compound	space group	system	method	remark	result
CaSiN2	Pca21	-	an estimate of Ce³⁺'s light (r2SCAN+U ΔSCF and a learned potential's force constants)	-	predicted Stokes shift ΔS of the Ce³⁺ activator 0.36 eV; est. emission FWHM per band (Ce³⁺ doublet, 300 K) 246 meV
Mn7Ni5Al4	P-43m, no. 215	(111) surface	DFT-r2SCAN	-	surface energy γ 1.95 J/m²
KC2PO4N4H6	Fdd2, no. 43	-	DD-RSH-CAM	-	offset of the lowest direct gap above the band gap calculated with DD-RSH-CAM 0.03 eV
Hg2Nb9N8	R3m, no. 160	-	DFT-r2SCAN	-	net magnetic moment μ 0.00 μ_B/atom
Cs2SbOF5	Cm, no. 8	-	r2SCAN+rVV10	-	net magnetic moment μ 0.00 μ_B/atom
K4CuCl5	C2/m, no. 12	-	DFT-r2SCAN	-	density 2.13 g cm⁻³; cohesive energy (E_coh) 3.26 eV per atom
RuPtSn2	P-3m1, no. 164	-	DFT-r2SCAN	-	net magnetic moment μ 0.00 μ_B/atom
K3Er2RhS6	C2/m	-	DFT-HSE06	4f levels left out	theoretical minimum vertical gap between the valence and conduction bands 2.96 eV; theoretical band gap with SOC 2.81 eV
LuHf2Os6	R-3m	(01-15) surface	DFT-r2SCAN	-	surface energy γ 2.78 J/m²
TbLu3Fe4Si8	Pm, no. 6	face: (1 0 0)	DFT-r2SCAN	-	average surface energy γ_avg of the Wulff particle 1.74 J/m²; Wulff area fraction of the main facet family 22 %; equilibrium crystal shape (ECS) flatness 1.14; elongation of the Wulff shape 1.09; sphericity of the Wulff shape 0.94; E_form (5 nm NP) -0.378 eV per atom
CaHf2ZrN4	P2_1/m, no. 11	(001) surface	DFT-r2SCAN	-	vacuum work function 1.43 eV
Ti4Sn2O9	P321, no. 150	-	DFT-r2SCAN	-	cell volume per atom 14.0 Å^3/atom